ZnCuLaGe2 [#119] was studied in BEEF-vdW, where its formation energy equals -0.48 eV per atom.
Within HSE06, GaRuMg [#38] is found to have a formation energy of -0.33 eV per atom.
InNbO4 [C2/c] was studied in LDA (remark: doubtful: it includes the strain energy of another functional's geometry), where its formation energy equals -2.59 eV per atom.
TiNbCo5Pt [Pmm2] was studied in LDA, where its formation energy equals -0.41 eV per atom.
Within RPA@r²SCAN, AlSeCl [Pmmn] is found to have a formation energy of -1.34 eV per atom.
As measured, SrAl2O4 (SOL-A) has a formation enthalpy of -559.4 kcal/mol, or -3.465 eV/atom (298 K). SrAl2O4 [P21/m] was studied in HSE06, where its formation energy equals -3.14 eV per atom.
C3F5AuClN [P21/m] was studied in r²SCAN+D4 (remark: doubtful: it includes the strain energy of another functional's geometry), where its formation energy equals -0.99 eV per atom.
Within BEEF-vdW, VIn2F6 [#12] (spins ferromagnetic) (remark: doubtful: it includes the strain energy of another functional's geometry) is found to have a formation energy of -2.48 eV per atom.
InYS2 [Cmme] was studied in r²SCAN (remark: doubtful: it includes the strain energy of another functional's geometry), where its formation energy equals -1.41 eV per atom.
Hf4O [Pm-3m] was studied in PBEsol, where its formation energy equals -1.14 eV per atom.
Co3LiC [#221] was studied in SevenNet-l3i5 (machine-learned potential), where its formation energy equals -0.06 eV per atom.
Within WC, TlCdSbS [#160] (remark: doubtful: it includes the strain energy of another functional's geometry) is found to have a formation energy of -0.12 eV per atom.
HgAuHf4C2 [#187] was studied in HSE06 (remark: doubtful: it includes the strain energy of another functional's geometry), where its formation energy equals -0.76 eV per atom.
TiSnSSe3 [#6] was studied in rev-vdW-DF2, where its formation energy equals -0.74 eV per atom.
InAlCdS2Te2 [#5] was studied in AM05 (remark: doubtful: it includes the strain energy of another functional's geometry), where its formation energy equals -0.53 eV per atom.
Within PBEsol, Au3La3Sb4 [#220] is found to have a formation energy of -0.99 eV per atom.
Within r²SCAN, PdZrSi [#186] is found to have a formation energy of -0.92 eV per atom.
MoBe3N3 [#63] was studied in PET-OMat-S (machine-learned potential), where its formation energy equals -0.68 eV per atom.
Cu2RbCsH4 [#216] was studied in r²SCAN-L, where its formation energy equals -0.15 eV per atom.
Within mBEEF, La4SiSbTe2 [Imma] (remark: doubtful: it includes the strain energy of another functional's geometry) is found to have a formation energy of -1.41 eV per atom.
Within HSE06+D3(BJ), Mo3WS7Te [#156] (remark: doubtful: it includes the strain energy of another functional's geometry) is found to have a formation energy of -0.91 eV per atom.
PtCo3Ni3Mn [#99] was studied in PBEsol, where its formation energy equals -0.05 eV per atom.
Within r²SCAN+rVV10, NbTa4CrB6 [#10] is found to have a formation energy of -0.54 eV per atom.
Within TPSS, ordered Ta0.5Nb0.5Se4 [#89] (remark: doubtful: it includes the strain energy of another functional's geometry) is found to have a formation energy of -0.55 eV per atom.
AlNaTe2 [#122] was studied in r²SCAN, where its formation energy equals -0.84 eV per atom.
Within SG4, Sr2SH2 [#164] is found to have a formation energy of -1.11 eV per atom.
Within PET-OMat-S (machine-learned potential), Cu2FeMnTe4 [#111] (remark: doubtful: it relaxed to a cell whose proportions differ from the given one's by over 8%) is found to have a formation energy of -0.07 eV per atom.
Within rev-vdW-DF2, Al5CoRu5Nb [#119] (remark: doubtful: it includes the strain energy of another functional's geometry) is found to have a formation energy of -0.62 eV per atom.
AlPdLa2 [#123] was studied in WC (remark: doubtful: it includes the strain energy of another functional's geometry), where its formation energy equals -0.44 eV per atom.
Within HSE06, InMnNb [#194] (remark: doubtful: it includes the strain energy of another functional's geometry) is found to have a formation energy of 0.03 eV per atom.
Within LDA, Al2AgCuS3Te [#1] (P1 order with 50% unlike pairs) (remark: doubtful: it includes the strain energy of another functional's geometry) is found to have a formation energy of -0.62 eV per atom.
Pt8Zr [#139] was studied in r²SCAN, where its formation energy equals -0.55 eV per atom.